Simulation summary

compound	system	method	remark	change in adsorption energy relative to the clean surface (positive = weaker binding) [eV]
SiH4* on Mo3Si(110) (Si-terminated) with 6.7 I per nm² pre-adsorbed	surface cell area 1.35 nm²	r2SCAN+rVV10//rev-vdW-DF2	the same calculation in rev-vdW-DF2 missed its lab check on clean surfaces; an adsorbed state may be short-lived; it binds differently on the clean surface	1.32
RhH(CO)4* on O-precovered Rh(111), 7.9 O nm⁻²	surface cell area 1.01 nm²	rev-vdW-DF2	this method missed its lab check on clean surfaces; a ligand is bound by another atom than usual; the layer rearranges into a higher form than its reference, and a lower one may exist; an adsorbed state may be short-lived; it may split as it lands; a bond is so stretched that an adsorbate may be little more than its pieces; the search may have missed a lower arrangement of the layer; it binds differently on the clean surface	2.03